| Crystal | Symmetry | Method | Result |
|---|---|---|---|
| Cs2RbGdF6 | No. 14 | r2SCAN meta-GGA | nearest-neighbour bond length d(Gd–F) 2.22 angstrom; nearest-neighbour bond length d(Rb–F) 2.73 angstrom; nearest-neighbour bond length d(Cs–F) 2.99 angstrom |
| ZrPdGa | No. 187 | r2SCAN meta-GGA | nearest-neighbour bond length d(Pd–Ga) 2.54 angstrom; nearest-neighbour bond length d(Zr–Pd) 2.98 angstrom |
| CaPtP | No. 198 | r2SCAN meta-GGA | nearest-neighbour bond length d(Pt–P) 2.30 angstrom; nearest-neighbour bond length d(Ca–P) 2.93 angstrom |
| Ac2Cu2O5 | No. 12 | r2SCAN meta-GGA | nearest-neighbour bond length d(Cu–O) 1.86 angstrom; nearest-neighbour bond length d(Ac–O) 2.48 angstrom |
| CrPt12Sn3 | P4/mmm | r2SCAN meta-GGA | nearest-neighbour bond length d(Cr–Pt) 2.76 angstrom; Pt–Pt nearest-neighbor distance 2.76 angstrom; nearest-neighbour bond length d(Pt–Sn) 2.82 angstrom |
| Ho4Ni13C4 | Cmmm | r2SCAN meta-GGA | C–C nearest-neighbor distance 1.36 angstrom; nearest-neighbour bond length d(Ni–C) 1.86 angstrom; Ni–Ni nearest-neighbor distance 2.38 angstrom; nearest-neighbour bond length d(Ho–Ni) 2.61 angstrom |
| Zr2ZnIn5 | No. 55 | r2SCAN meta-GGA | nearest-neighbour bond length d(Zn–In) 3.04 angstrom; nearest-neighbour bond length d(Zr–In) 3.04 angstrom |
| C12H10CdCl2N2O6 | No. 14 | r2SCAN+rVV10 | nearest-neighbour bond length d(Cd–O) 2.29 angstrom |
| CsRbNaSb | No. 164 | r2SCAN+rVV10 | nearest-neighbour bond length d(Na–Sb) 3.30 angstrom; nearest-neighbour bond length d(Rb–Na) 3.77 angstrom; nearest-neighbour bond length d(Cs–Sb) 3.89 angstrom |
| AcMgAgP2 | No. 156 | r2SCAN meta-GGA | nearest-neighbour bond length d(Mg–P) 2.57 angstrom; nearest-neighbour bond length d(Ag–P) 2.64 angstrom; nearest-neighbour bond length d(Ac–P) 3.04 angstrom |
| Ba5Sr4Mg2 | Pbam | r2SCAN meta-GGA | nearest-neighbour bond length d(Sr–Mg) 3.75 angstrom; nearest-neighbour bond length d(Ba–Mg) 3.81 angstrom; nearest-neighbour bond length d(Ba–Sr) 4.32 angstrom |
| BaMg2Ti2O7 | No. 44 | r2SCAN meta-GGA | nearest-neighbour bond length d(Ti–O) 1.80 angstrom; nearest-neighbour bond length d(Mg–O) 2.02 angstrom; nearest-neighbour bond length d(Ba–O) 2.79 angstrom |
| Ba5Cd2Sb5F | No. 63 | r2SCAN+rVV10 | nearest-neighbour bond length d(Ba–F) 2.66 angstrom; Sb–Sb nearest-neighbor distance 2.82 angstrom; nearest-neighbour bond length d(Cd–Sb) 2.92 angstrom; nearest-neighbour bond length d(Ba–Sb) 3.46 angstrom |
| Hf3Mo2Ga3 | No. 193 | r2SCAN meta-GGA | Mo–Mo nearest-neighbor distance 2.64 angstrom; nearest-neighbour bond length d(Hf–Ga) 2.73 angstrom |
| CaNi4Ga4 | P42/nmc | r2SCAN meta-GGA | nearest-neighbour bond length d(Ni–Ga) 2.37 angstrom; nearest-neighbour bond length d(Ca–Ga) 3.01 angstrom |
| YPt4Ge12 | No. 204 | r2SCAN meta-GGA | nearest-neighbour bond length d(Pt–Ge) 2.49 angstrom; nearest-neighbour bond length d(Y–Ge) 3.31 angstrom |
| AgAu2 | I41/amd | r2SCAN meta-GGA | Ag–Ag nearest-neighbor distance 2.89 angstrom; nearest-neighbour bond length d(Ag–Au) 2.90 angstrom; Au–Au nearest-neighbor distance 2.90 angstrom |
| Ba5Ga6F2 | No. 165 | r2SCAN meta-GGA | nearest-neighbour bond length d(Ba–F) 2.61 angstrom; Ga–Ga nearest-neighbor distance 2.69 angstrom |
| CaWB4 | No. 55 | r2SCAN meta-GGA | B–B nearest-neighbor distance 1.80 angstrom; nearest-neighbour bond length d(W–B) 2.33 angstrom; nearest-neighbour bond length d(Ca–B) 2.65 angstrom |
| C7H5I2O2Re | No. 12 | r2SCAN+rVV10 | nearest-neighbour bond length d(H–C) 1.08 angstrom; nearest-neighbour bond length d(C–O) 1.15 angstrom; nearest-neighbour bond length d(Re–C) 1.93 angstrom; nearest-neighbour bond length d(Re–I) 2.79 angstrom |
| Mg6Ga5Sn | No. 65 | r2SCAN meta-GGA | nearest-neighbour bond length d(Mg–Ga) 2.91 angstrom; Ga–Ga nearest-neighbor distance 2.94 angstrom; nearest-neighbour bond length d(Mg–Sn) 3.05 angstrom |
| AuSbS2 | No. 15 | r2SCAN+rVV10 | nearest-neighbour bond length d(Au–S) 2.31 angstrom; nearest-neighbour bond length d(Sb–S) 2.45 angstrom |
| PmMnOSe2 | No. 129 | r2SCAN meta-GGA | nearest-neighbour bond length d(Pm–O) 2.30 angstrom; nearest-neighbour bond length d(Mn–Se) 2.39 angstrom |
| Cm2Sb | No. 139 | r2SCAN+rVV10 | nearest-neighbour distance d(Cm–Sb) 3.17 angstrom; nearest neighbours (Cm–Cm) 3.19 Å |